First-principles data

At the HSE06 hybrid DFT level, Mn substituting for Si in 3C-SiC (3C polytype, charge +1, spin 1, about Td symmetry, nucleus: Si with 4 C at 1.88 to 1.89 Å, 5.35 Å from the atom with the most spin, mean of 12 alike) (remark: may be spin-contaminated; the isotropic part lacks core polarization) shows a ²⁹Si HFC Axx (principal value of smallest magnitude) of -0.26 MHz, an intermediate-magnitude principal value of the ²⁹Si hyperfine tensor of -0.30 MHz and a ²⁹Si HF tensor principal value Aii (largest in magnitude) of -0.64 MHz.